crystal  symmetry  theory  remark  energy of mixing ΔE_mix (reference states: RhAu8 and RhAg8, both in space group I4/mmm) [meV/atom]
RhAg5Au3  Imm2, No. 44  vdW-DF3-opt1  doubtful: it includes the strain energy of another functional's geometry  -42.80